| Crystal | Symmetry | System | Method | Mean atomic volume [Å3/atom] |
|---|---|---|---|---|
| Pt3SeS3Te2 | P3m1, No. 156 | P3m1 order with 17% unlike pairs | r2SCAN+D3(BJ) | 20.6 |
| ordered Sn1.5Si1.5N4 | Pm, No. 6 | - | PET-OMAD-S (machine-learned potential) | 13.2 |
| Sr2MgTe3 | P-3m1 | P-3m1 order with 17% unlike pairs | HSE06 | 33.4 |
| HfZrTi6Mn4 | I4/mmm | at 20 GPa | HSE06 | 13.7 |
| Ge2SnTe4 | C2/m, No. 12 | - | GAM | 35.5 |
| hafnium zirconium vanadium nitride Hf2ZrV3N6 | P-62m, No. 189 | - | r²SCAN | 10.3 |
| palladium silver telluride Pd5Ag2Te | I4mm, No. 107 | - | r²SCAN | 16.6 |
| CoPd | R-3m | at 10 GPa | r2SCAN-L | 12.6 |